Relaxed structures from a DFT study of an O vacancy near the interface of monoclinic ZrO2(001) on amorphous SiO2

They can include metastable forms and reference structures, such as a clean host or a free molecule. Learned potentials proposed many of the starting structures, and made any amorphous part.

A periodic cell (O355Si78Zr100, charge +2), relaxed in HSE06:
533
Lattice="11.6852 11.6515 0 -11.4247 11.6515 0 0 0 26.6745" pbc="T T T"
O -0.655 1.688 0.106
O 3.071 8.647 0.13
O -3.428 8.884 0.134
O 8.014 8.912 0.086
O 3.538 11.433 0.114
O -8.093 11.475 0.075
O 0.717 15.785 0.075
O 3.04 20.378 0.092
O 0.494 4.116 0.191
O 1.51 6.734 0.224
O -0.758 13.487 0.155
O 1.305 18.484 0.203
O 3.502 4.699 0.433
O -4.838 15.931 0.418
O 6.426 15.871 0.361
O -1.61 17.047 0.444
O 0.737 9.315 0.532
O 0.756 21.062 0.539
O -1.77 5.371 0.559
O 5.402 7.184 0.628
O 2.995 13.966 0.553
Zr 5.793 11.529 0.734
O -3.869 11.923 0.717
O 7.698 11.918 0.651
O -6.038 7.14 0.785
Zr -5.753 11.512 0.787
Zr -1.364 9.064 1.018
Zr 3.738 18.509 1.001
Zr -1.321 20.745 0.993
Zr 3.584 6.793 1.236
Zr -3.654 4.517 1.29
Zr 0.998 13.899 1.276
Zr 0.873 2.287 1.386
Zr 9.394 12.443 1.391
Zr 4.968 14.897 1.426
Zr -3.247 16.169 1.44
Zr -2.148 12.409 1.459
Zr 6.841 8.031 1.624
Zr -9.069 10.202 1.556
Zr 2.509 10.182 1.577
Zr -6.295 15.186 1.583
Zr 0.321 17.309 1.597
Zr 0.193 5.64 1.673
Zr -4.611 8.036 1.702
O 1.41 11.955 1.808
O -10.066 12.061 1.815
O 8.619 14.356 1.798
O 3.873 16.613 1.807
O 5.958 9.823 1.917
O -2.871 14.295 1.922
O -5.512 9.81 1.956
O -0.692 19.067 2.01
O -0.663 7.425 2.086
O -1.268 10.749 2.445
O 10.275 10.804 2.39
O 5.685 13.127 2.387
O -3.592 17.954 2.407
O 4.503 5.376 2.536
O -3.703 6.216 2.503
O -5.799 13.287 2.477
O 3.348 8.41 2.631
O -8.196 8.501 2.579
O 1.078 15.497 2.572
O 0.942 3.853 2.655
O 8.71 8.766 2.712
O -7.503 11.124 2.701
O -0.583 1.774 2.772
O 1.928 6.228 2.819
O -2.762 8.696 2.751
O 3.953 11.044 2.826
O -0.412 13.386 2.79
O 1.907 17.998 2.809
O 6.567 15.676 2.872
O -7.966 14.546 2.969
O -4.779 15.674 2.961
O -1.118 16.754 3.115
O -1.105 5.174 3.256
O 1.337 9.815 3.304
O -3.152 12.158 3.333
O 8.386 12.22 3.276
O 3.736 14.54 3.254
O 1.455 21.521 3.273
O -5.585 7.642 3.514
O 5.916 7.648 3.464
Zr 0.418 11.646 3.713
Zr -11.152 11.67 3.707
Zr 7.391 13.953 3.741
Zr 2.828 16.322 3.734
Zr -1.879 18.691 3.719
Zr -1.924 7.031 3.783
Zr -6.609 9.446 3.773
Zr 4.941 9.451 3.809
Zr -4.112 13.888 3.823
Zr 2.759 4.629 3.87
Zr -7.37 12.788 3.99
Zr 8.776 10.404 4.101
Zr 4.175 12.736 4.063
Zr -0.576 3.405 4.238
Zr -5.141 5.743 4.213
Zr 1.838 8.016 4.213
Zr -2.752 10.358 4.154
Zr -0.431 15.044 4.184
Zr -5.215 17.399 4.168
Zr 1.946 19.676 4.15
O -9.411 12.466 4.427
O -4.781 10.079 4.525
O 6.763 10.102 4.505
O 2.142 12.439 4.454
O 4.542 17.072 4.519
O -2.578 3.056 4.554
O -0.166 7.574 4.642
O -2.397 14.654 4.601
O -0.083 19.255 4.563
O 4.409 5.069 4.932
O 10.655 10.677 5.042
O -0.884 10.655 5.09
O -5.524 12.952 5.072
O 6.072 13.003 5.055
O 1.476 15.335 5.129
O -3.215 17.643 5.071
O 1.338 3.701 5.181
O -3.238 5.999 5.157
O -7.861 8.339 5.17
O 3.704 8.338 5.212
O -7.102 10.826 5.336
O -0.238 1.492 5.38
O -2.448 8.447 5.425
O 4.485 10.819 5.404
O -0.113 13.137 5.388
O 6.848 15.467 5.44
O 2.266 17.79 5.423
O -2.355 20.095 5.384
O 2.16 6.145 5.488
O -4.675 15.38 5.48
O -7.781 13.878 5.806
O 8.384 11.425 5.929
O 3.789 13.735 5.929
O -0.815 16.164 5.918
O 1.521 20.727 5.911
O -0.953 4.455 6
O 5.976 6.719 6.033
O 1.41 9.07 5.951
O -3.176 11.432 5.95
O -5.517 6.663 6.081
Zr 1.662 1.765 6.34
Zr -5.193 11.066 6.332
Zr 1.778 13.402 6.344
Zr -2.984 4.094 6.42
Zr -0.567 8.687 6.425
Zr 6.385 11.048 6.359
Zr -2.837 15.747 6.392
Zr 4.125 18.065 6.418
Zr -0.459 20.325 6.371
Zr 3.986 6.375 6.548
Zr 10.137 12.08 6.743
Zr -3.77 7.417 6.843
Zr -8.393 9.744 6.757
Zr 3.175 9.744 6.806
Zr -1.414 12.091 6.751
Zr 5.516 14.437 6.756
Zr -6.056 14.467 6.77
Zr 0.937 16.769 6.808
Zr -3.668 19.051 6.781
Zr 0.799 5.113 6.871
O -4.734 9.21 7.149
O 2.207 11.545 7.091
O -9.328 11.57 7.072
O 6.82 9.208 7.157
O -2.309 13.938 7.211
O 9.223 13.922 7.192
O 4.573 16.236 7.185
O -0.089 6.926 7.32
O 0.03 18.579 7.268
O 4.563 4.633 7.419
O -0.45 22.023 7.644
O -0.578 10.379 7.681
O 6.394 12.722 7.688
O -5.173 12.751 7.683
O 1.803 15.053 7.74
O 1.671 3.393 7.769
O -2.908 5.715 7.82
O -7.509 8.045 7.781
O 4.033 8.044 7.85
O -2.784 17.388 7.757
O -6.693 10.609 7.946
O 0.141 1.288 7.994
O 4.869 10.593 7.992
O 0.279 12.943 8.002
O 7.247 15.298 8.047
O 2.498 5.936 8.133
O -2.083 8.254 8.091
O -4.292 15.303 8.065
O 2.633 17.617 8.063
O -1.967 19.905 8.062
O 2.023 9.378 8.546
O -2.531 11.74 8.542
O 9.019 11.731 8.532
O -7.189 14.06 8.529
O 2.158 21.032 8.503
O 4.45 14.11 8.57
O -0.194 16.393 8.618
O -0.315 4.744 8.672
O -4.829 7.098 8.722
O 6.689 7.067 8.692
Zr -10.437 11.204 8.921
Zr 1.122 11.212 8.941
Zr -5.82 8.89 8.983
Zr 5.739 8.876 9.012
Zr -3.423 13.549 8.961
Zr 8.129 13.544 8.963
Zr 3.494 15.903 9.019
Zr 3.376 4.234 9.099
Zr -1.105 18.222 9.105
Zr -1.223 6.578 9.155
Zr -6.684 12.261 9.316
Zr 4.878 12.268 9.326
Zr 0.164 2.918 9.433
Zr -2.093 9.935 9.395
Zr 9.454 9.919 9.378
Zr 0.297 14.586 9.413
Zr -4.387 5.262 9.491
Zr 2.521 7.638 9.533
Zr -4.275 16.902 9.476
Zr 2.642 19.283 9.475
O -8.686 11.874 9.721
O 2.877 11.904 9.714
O -4.084 9.609 9.775
O 7.472 9.583 9.797
O -1.828 2.432 9.95
O -1.686 14.078 9.947
O 5.284 16.583 9.91
O 0.551 7.152 10
O -6.258 16.518 10.022
O 0.67 18.814 9.95
O -0.216 10.24 10.237
O -0.097 21.882 10.212
O -4.801 12.516 10.287
O 6.767 12.519 10.291
O 2.161 14.871 10.339
O 2.012 3.202 10.376
O -7.113 7.815 10.413
O -2.41 17.056 10.391
O -2.53 5.43 10.46
O 4.456 7.807 10.456
O -6.354 10.309 10.549
O 0.485 0.988 10.601
O 5.211 10.306 10.582
O 0.625 12.653 10.613
O -4 14.957 10.586
O 7.549 14.974 10.585
O 2.885 5.633 10.726
O 3.001 17.297 10.665
O -1.76 7.971 10.793
O -1.639 19.606 10.783
O -7.08 13.321 11.084
O 4.487 13.292 11.106
O 2.25 20.577 11.122
O 2.129 8.921 11.16
O -2.515 11.061 11.174
O 9.032 11.055 11.165
O -0.223 3.912 11.311
O -0.087 15.586 11.277
O -4.805 6.195 11.566
Zr -9.086 12.858 11.584
Zr 2.478 12.871 11.589
Zr -2.138 15.306 11.635
O -4.658 17.855 11.597
Zr -2.265 3.66 11.664
Zr 4.763 5.957 11.735
Zr -4.427 10.551 11.654
Zr 7.125 10.551 11.675
Zr 4.875 17.628 11.671
Zr 0.113 8.323 11.786
Zr -5.254 13.886 11.832
Zr 6.307 13.884 11.835
Zr 0.241 19.969 11.753
Zr -7.682 9.545 11.92
Zr -0.72 11.647 11.884
Zr 10.825 11.637 11.874
Zr 3.886 9.547 11.956
Zr 1.561 4.63 12.106
Zr 1.695 16.293 12.068
O -3.945 8.848 12.421
O -8.497 11.23 12.384
O 3.037 11.232 12.377
Zr -3.089 7.103 12.462
O 7.606 8.861 12.461
O 5.167 15.54 12.536
Zr -2.952 18.767 12.47
O 1.47 6.943 12.641
O -6.388 15.522 12.602
O 1.601 18.59 12.597
O -0.478 9.928 12.734
O -0.353 21.569 12.716
O 2.558 2.906 12.905
O 7.372 12.345 12.93
O -4.182 12.355 12.923
O -1.738 13.318 12.882
O 9.816 13.3 12.894
O 2.698 14.579 12.899
O -7.55 7.789 13.033
O 4.017 7.783 13.064
O -6.049 10.601 13.122
O 7.8 14.746 13.098
O -3.756 14.759 13.089
O -2.001 16.656 13.108
O -2.129 4.98 13.166
O 5.47 10.62 13.159
O -10.748 12.26 13.211
O 0.793 12.274 13.237
O -1.004 7.126 13.257
O 3.433 17.112 13.304
O -0.859 18.784 13.263
O 3.303 5.454 13.357
Si 2.732 6.948 13.648
O -6.646 13.231 13.633
O 4.922 13.278 13.648
Si -7.412 14.734 13.606
Si 4.158 14.789 13.589
Si 2.853 18.601 13.618
O 0.46 4.835 13.703
Si -3.143 13.386 13.7
Si 8.412 13.371 13.712
O 0.595 16.489 13.674
Si -0.892 5.637 14.005
Si -0.765 17.277 13.974
O 1.583 9.889 14.315
Si -6.379 11.692 14.269
Si 5.149 11.732 14.29
O 1.697 21.513 14.306
O -3.459 7.005 14.43
O -3.285 18.645 14.448
Si -10.747 11.329 14.521
Si 0.777 11.332 14.539
O 2.322 7.476 15.124
O -0.727 11.03 15.119
O -7.624 11.123 15.084
O 10.864 11.055 15.123
O 3.882 11.249 15.126
O -7.546 15.133 15.12
O 4.082 15.248 15.09
O 2.421 19.108 15.097
O 8.31 13.349 15.336
O -3.243 13.363 15.324
O -5.298 11.912 15.435
O 6.254 11.904 15.44
O -1.042 5.453 15.608
Si 1.637 8.87 15.589
O -0.976 17.012 15.564
Si 1.752 20.503 15.588
O -2.487 9.087 15.721
O 9.072 9.136 15.662
O -9.923 11.998 15.764
O 1.555 12.003 15.813
Si -3.31 7.683 15.872
Si -3.105 19.354 15.868
O 0.105 8.708 16.05
Si -1.105 9.798 16.115
O 0.225 20.372 16.092
Si -0.976 21.48 16.109
Si -8.635 11.181 16.322
Si -4.546 13.046 16.286
Si 7 13.039 16.295
Si 2.868 11.224 16.366
O 6.867 7.911 16.526
O -4.767 7.958 16.495
O -5.453 14.391 16.533
O 6.099 14.382 16.534
Si -6.857 15.225 16.559
Si 4.713 15.245 16.562
O -9.046 9.647 16.698
O 2.506 9.668 16.709
O 4.695 5.162 16.838
O 4.866 16.805 16.936
O -2.299 18.545 17.049
O -2.601 6.793 17.051
Si -1.096 17.472 17.103
Si -1.296 5.855 17.15
O 3.582 14.598 17.507
O 4.586 7.737 17.636
O -1.191 10.378 17.605
O 10.29 10.411 17.591
O -8.005 11.957 17.577
O -7.941 14.616 17.58
O 0.308 18.12 17.57
O -0.035 6.693 17.718
O 3.448 11.964 17.664
O -4.208 12.403 17.73
O 7.313 12.386 17.739
O -6.962 7.725 17.755
Si 6.087 8.341 17.846
Si 4.076 6.216 17.902
Si -5.462 8.368 17.877
O 2.485 6.165 18.048
O 6.313 9.919 18.028
O -5.244 9.961 18.002
Si 4.328 17.827 18.075
O -1.451 4.642 18.256
O -1.374 16.323 18.269
O 2.75 17.684 18.331
Si -8.385 13.305 18.394
Si 3.146 13.362 18.429
O 1.467 1.627 18.719
Si 1.103 6.475 18.826
Si -4.479 11.164 18.766
Si 7.024 11.166 18.786
O 1.579 13.43 18.804
Si 1.274 18.032 18.853
Si 10.072 10.695 19.15
O 6.588 7.631 19.247
Si -1.419 10.695 19.155
O 4.726 5.724 19.308
O -4.87 7.741 19.263
O -3.029 10.784 19.403
O 8.472 10.796 19.431
O 5.124 17.37 19.4
O 10.874 12.043 19.525
O -0.658 12.075 19.511
Si -0.753 4.386 19.728
O 1.271 7.799 19.722
O -7.481 13.336 19.719
O 4.089 13.429 19.723
Si -0.712 16.053 19.749
O 1.283 19.417 19.652
O 0.634 5.236 19.758
O 0.657 16.9 19.844
Si 0.355 1.443 19.888
O 5.951 11.532 19.934
Si 0.458 13.152 19.942
Si 5.973 6.385 20.04
O -5.512 11.549 19.951
O -0.714 21.136 20.026
O -0.392 2.854 20.052
O -0.731 9.535 20.064
O -0.385 14.527 20.127
Si -5.365 6.488 20.151
O -4.289 16.922 20.282
O -4.121 5.501 20.378
O -9.842 10.153 20.439
O 1.824 10.217 20.535
Si 0.734 20.62 20.543
Si 0.717 9.023 20.595
Si -6.666 12.37 20.704
Si 4.937 12.502 20.728
O -1.769 16.56 20.933
O -1.7 4.856 20.958
O -10.258 12.594 21.224
O 1.259 12.645 21.28
Si -3.269 16.447 21.428
O 5.385 6.743 21.542
O -7.79 11.491 21.485
Si -3.163 5.039 21.59
O -5.993 6.898 21.599
Si -9.399 11.242 21.557
Si 2.197 11.349 21.647
O 3.792 11.701 21.593
O 5.938 13.452 21.556
O -5.834 13.327 21.698
O -3.664 14.982 22.006
O 5.431 15.937 22.123
O 0.606 20.177 22.105
O 0.594 8.57 22.154
O 7.932 15.275 22.187
Si 6.425 14.7 22.435
O -6.04 15.83 22.412
Si -5.126 14.463 22.522
O -3.165 6.229 22.722
Si -5.672 17.344 22.676
Si 5.269 17.442 22.701
O -3.87 17.518 22.697
O -9.815 10.611 23.002
O 1.767 10.705 23.098
O 3.778 17.56 23.256
Si 0.86 21.05 23.447
Si 0.837 9.412 23.513
O -5.426 5.951 23.972
Si -4.011 6.695 24.042
O 6.263 14.145 23.959
O -0.559 21.599 23.974
O -0.588 9.868 24.107
O -5.076 13.929 24.053
O 5.741 6.207 24.196
Si -4.14 18.394 24.246
O -4.268 8.263 24.339
O 7.222 8.316 24.3
O -1.113 12.332 24.449
O 10.301 12.401 24.413
O 1.931 16.3 24.439
O 8.366 10.538 24.533
O -7.556 12.786 24.543
O -0.069 14.661 24.52
O -0.013 2.934 24.551
O -3.1 10.505 24.617
O 1.487 8.478 24.677
O 3.749 13.12 24.686
Si 3.426 16.841 24.668
O 1.45 20.159 24.66
O 1.945 4.612 24.834
Si 9.897 10.884 24.84
O -0.513 17.213 24.774
O -0.631 5.487 24.852
Si -1.565 10.843 24.917
O -7.089 15.279 24.899
Si -6.366 13.831 25.018
Si 5.031 14.112 24.983
O 4.384 15.583 25.039
Si 0.536 16.034 25.137
Si -0.208 1.48 25.204
Si 0.398 4.331 25.238
O -10.219 12.286 25.223
O -3.074 17.741 25.198
O -3.199 6.109 25.322
Si -0.165 13.278 25.308
Si -4.111 9.497 25.401
Si 7.376 9.573 25.371
Si -8.677 12.523 25.687
Si 3.042 3.926 25.788
Si -1.681 6.245 25.848
O 6.042 10.338 25.788
O 1.344 12.759 25.755
Si -1.547 17.956 25.761
O -5.433 10.298 25.867
O 3.596 17.867 25.853
O -1.178 19.473 26.023
O -1.156 7.721 26.127
Si 2.977 12.771 26.07
Si 1.572 8.253 26.274
Si 1.531 19.968 26.259
O -8.91 14.065 26.415
O -1.408 10.823 26.537
O 10.057 10.83 26.456
O 5.455 13.529 26.454
O -6.114 13.518 26.579
